Calculated properties

We ran HSE06 on r²SCAN geometries on a Zn atom (bonded to 4 O at 1.95 to 2.02 Å) in amorphous InGaZnO4 generated with a cooling rate of 270 K/ps (non-defective cell, melt-quench realization 3) (remark: such values missed their lab check; a learned potential made the glass) and found that its quadrupole coupling C_Q of ⁶⁷Zn is -22.2 MHz.